First-principles data

Sn at the Σ5 (310)[001] symmetric tilt grain boundary in fcc Ir, substituting for Ir 0.6 Å from the boundary plane, one solute atom per 0.94 nm² by r2SCAN meta-GGA (remark: this method missed its lab check) → energy change on moving the solute from a substitutional site in bulk Ir to the segregation site -0.75 eV